First-principles data

DFT-PBEsol predicts that RuNi5Cu4 (P4/mmm) has a density of 9.739 g/cm³, a mean distance to the nearest neighbour of 2.480 Å, a lattice constant a of 2.530 Å, a lattice constant c of 17.27 Å and a mean distance from the Ru site to its 12 nearest neighbours of 2.527 Å. PET-OMat-S (machine-learned potential) gives K2CaBr4 (I4/mmm) a lowest optical phonon at the zone centre (negative if imaginary) of -35.24 cm⁻¹.